cubic yttrium(III) oxide, Al_Y, charge +1, spin 1/2, on the Y site with 6 O at a mean 2.28 Å, about C1 symmetry, nucleus: Y with 6 O at 2.21 to 2.35 Å, 2.32 Å from the atom with the most spin by DD-PBE0 on HSE06 geometries (remark: the isotropic part lacks core polarization) => ⁸⁹Y Fermi contact coupling a_iso 5.97 MHz, axial component b of the ⁸⁹Y hyperfine tensor (where A∥ = a + 2b) -0.13 MHz